Simulation summary

compound; space group; system; theory; remark; result
Mg2NiCu; Fm-3m; (110) surface, 8.7 Å film; LDA (VWN); -; density of states N(E) averaged over approximately EF ± 0.2 eV 0.501 states/eV per atom
La2AgF8; C2/m; Ba substituting for La, 1 in 6; MS1; doubtful: it includes the strain energy of another functional's geometry; substitutional energy 4.25 eV